DFT results

At the DFT (r2SCAN) level, Mn at the Σ5 (001) twist grain boundary in bcc Mo (substituting for Mo, 2.01 solute atoms per nm²) shows a minimum Mn-Mo internuclear distance of 2.46 Å, a Bader charge on the manganese solute of 0.03 e and an expansion normal to the boundary relative to the clean boundary of -0.05 Å.
According to DFT (r2SCAN), an O atom (bonded to 3 In and 1 Ga; 2.53 Å from the defect) at an O vacancy holding one H (charge -1; as H on metal; the missing O was bonded to 2 In and 2 Ga; nearest metals Ga at 1.6 Å, In at 2.1 Å, Ga at 2.2 Å, In at 2.8 Å and Zn at 3.4 Å) in amorphous InGaZnO_x (In/Ga/Zn molar ratio 3/2/1) (remark: not checked against measurements; a learned potential made the glass; it may ionize in a larger cell; metals trap two of the electrons, and in HSE06 such forms are almost never as stable as charge +1; without the cell's charged background, about 0.2 eV higher per unit of positive charge; with the core hole its sign may differ) has an initial-state contribution to the O 1s binding energy shift from the average over O atoms in the defect-free film of -0.06 eV and an initial-state contribution to the O 1s binding energy shift, referenced to the same atom with no defect present of -0.17 eV.
According to harmonic transition-state theory on rev-vdW-DF2, SiH$_{3}$CH$_{3}$(a) → CH$_{3}$(a) + SiH$_{3}$(a) on Si-terminated NiSi$_{2}$(111) with 1.7 adsorbed PF$_{3}$ per nm² (surface cell area 1.15 nm²) (remark: this method missed its lab check on clean surfaces' barriers; an adsorbed state may be short-lived) has a log10 of the reverse rate coefficient in s⁻¹ per surface site at 300 °C, for unit coverages of the reacting species of -9.7.
According to PBEsol on rescaled r²SCAN geometries, a free-standing 0.41 nm thick (100) film of ditantalum silicide (I4/mcm, No. 140) (conduction along [001] at 300 K, 4 layers of atoms, each face ending in silicon) (remark: not checked against measurements) has a width-normalised ballistic conductance for a chemical potential shift of -0.2 eV of 4.96 G₀/nm, a width-normalised ballistic conductance for a chemical potential shift of -0.1 eV of 4.87 G₀/nm, a width-normalised ballistic conductance for a chemical potential shift of +0.1 eV of 4.03 G₀/nm and a width-normalised ballistic conductance for a chemical potential shift of +0.2 eV of 4.20 G₀/nm.